When the O_i-Y_Al associate in α-aluminum oxide [R-3c] (charge -1, spin 1/2, about C1 symmetry, nucleus: Al with 7 O at 1.85 to 2.13 Å, 2.0 Å from the atom with the most spin) is calculated with DFT-HSE06 (remark: this charge is never the stable one; the isotropic part lacks core polarization), the ²⁷Al Fermi contact coupling A_iso is -28.2 MHz and the ²⁷Al anisotropic hyperfine constant b (A∥ = a + 2b) is -0.83 MHz.
We ran PBEsol on HSE06 geometries on the Sc_Al-Li_Al associate in AlN (aluminum nitride) (charge +1, spin 3/2, about Cs symmetry, nucleus: Al with 4 N at 1.87 to 1.89 Å, 3.81 Å from the atom with the most spin, mean of 2 alike) (remark: the isotropic part lacks core polarization) and found that its ²⁷Al Fermi contact coupling A_iso is -6.91 MHz and its ²⁷Al anisotropic hyperfine constant b (A∥ = a + 2b) is 0.33 MHz.
When the V_O-Al_Zr associate in ordered Hf0.5Zr0.5O2 [Pc] (polar orthorhombic phase, Hf and Zr in alternate (001) planes, charge 0, spin 1/2, on the O site with 2 Hf and 2 Zr at a mean 2.19 Å, about C1 symmetry, nucleus: Al with 6 O at 1.90 to 2.14 Å, part of the defect, 3.8 Å from the atom with the most spin) is calculated with PBEsol on HSE06 geometries (remark: the isotropic part lacks core polarization), the ²⁷Al Fermi contact coupling A_iso is 0.52 MHz and the ²⁷Al anisotropic hyperfine constant b (A∥ = a + 2b) is 0.38 MHz.
We ran r²SCAN on HSE06 geometries on Al on Ga's site next to Be on Ga's site in beta-Ga2O3 [C2/m] (charge +1, spin 1, on the Ga site with 4 O at a mean 1.84 Å and the Ga site with 6 O at a mean 2.00 Å, about C1 symmetry, nucleus: Al with 6 O at 1.89 to 2.00 Å, part of the defect, 4.58 Å from the atom with the most spin) (remark: the isotropic part lacks core polarization) and found that its ²⁷Al Fermi contact coupling A_iso is -0.24 MHz and its ²⁷Al anisotropic hyperfine constant b (A∥ = a + 2b) is 0.17 MHz.
We ran r²SCAN on HSE06 geometries on the N_O-Al_Y associate in cubic yttria (charge 0, spin 1/2, on the Y site with 6 O at a mean 2.28 Å, about C1 symmetry, nucleus: Al with 3 O at 1.84 to 1.88 Å and 1 N at 1.95 Å, part of the defect, 1.95 Å from the atom with the most spin) (remark: the isotropic part lacks core polarization) and found that its ²⁷Al Fermi contact coupling A_iso is -36.8 MHz and its ²⁷Al anisotropic hyperfine constant b (A∥ = a + 2b) is -0.59 MHz.
We ran DD-PBE0 on HSE06 geometries on the Sn_C-Al_C associate in diamond (carbon) (charge 0, spin 1/2, about Cs symmetry, nucleus: Al with 9 C at 1.76 to 2.25 Å and 1 Sn at 2.32 Å, part of the defect, 1.76 Å from the atom with the most spin) (remark: the isotropic part lacks core polarization) and found that its ²⁷Al Fermi contact coupling A_iso is -48.1 MHz and its ²⁷Al anisotropic hyperfine constant b (A∥ = a + 2b) is 8.31 MHz.
We ran DD-PBE0 on HSE06 geometries on the Mg_Ti-Al_Ti associate in rutile titania (charge 0, spin 1/2, about C1 symmetry, nucleus: Al with 6 O at 1.77 to 2.04 Å, part of the defect, 2.04 Å from the atom with the most spin) (remark: a lower, rearranged state exists; the isotropic part lacks core polarization) and found that its ²⁷Al Fermi contact coupling A_iso is -8.42 MHz and its ²⁷Al anisotropic hyperfine constant b (A∥ = a + 2b) is 1.12 MHz.
When the B_C-Al_Si associate in 4H-silicon carbide [P6_3mc] (4H polytype, charge +1, spin 1/2, on the hexagonal site of Si and the quasi-cubic site of C, about Cs symmetry, nucleus: Al with 3 C at 1.93 Å and 1 B at 2.38 Å, part of the defect, 2.38 Å from the atom with the most spin) is calculated with DFT-HSE06 (remark: this charge is never the stable one; probably depends on the cell's size; the isotropic part lacks core polarization), the ²⁷Al Fermi contact coupling A_iso is -10.9 MHz and the ²⁷Al anisotropic hyperfine constant b (A∥ = a + 2b) is 0.84 MHz.